PBEsol+DMFT gives NbRu$_3$Si$_2$ (space group P4/mmm) a max. long-lived d moment (PM state) of 0.119 μ_B, a largest instantaneous d-shell magnetic moment of 1.712 μ_B and a ratio of the quasiparticle effective mass to the band mass of 1.115.